anti-NiAs-type CrH | SCAN | isotropic Poisson's ratio 0.114